When a (11-20)-oriented surface of SrPd2In (space group P63/mmc, no. 194) (slab: large) is calculated with BEEF-vdW, on RPBE's structures, the E_ads(O) from BEEF-vdW is -0.56 eV.

When Cu2BeSiTe4 (space group I-4, no. 82) is calculated with HSE, the computed Eg (direct) is 1.68 eV.